Simulation summary

CdGa4P4S in R3m | HSE06 with spin-orbit coupling | Rashba contribution to the spin texture at the conduction band edge (HSE06): 0.00 % | HSE06 VBM valley splitting: 0.000 meV | HSE06 lowest direct band gap minus fundamental band gap, both including spin–orbit coupling: 0.00 eV